Calculated properties

| formula | case | method | remark | result |
|---|---|---|---|---|
| clean (100)-oriented TiN surface | Si atom (in C3H9Si; bonded to 3 C, and to N of the surface) of reacted SiMe3Cl (split into C3H9Si (on N and Ti) and Cl (on Ti)), coverage 0.86 per nm² | r²SCAN on r²SCAN+rVV10 geometries | other products may be lower | atoms-in-molecules (AIM) charge on Si in the ground state 2.83 e; Q_Bader of Si (final state, incl. core-hole charge) 2.08 e; number of electrons gained by the adsorbate on core-hole formation from Bader analysis, which overestimates the charge transfer 0.65 |
| antipolar orthorhombic (Pbca) ZrO2 with uncompensated vacancies on 1.56% of the O sites | stress-free, Zr32O63 cell | LDA | not checked against measurements | shortest pseudocubic lattice parameter 4.987 Å; middle pseudocubic lattice parameter 5.020 Å; longest pseudocubic lattice constant 5.212 Å |